At the r2SCAN level, Mg2Rh12As7 (P-6, No. 174) shows a heat of formation of -0.55 eV/atom.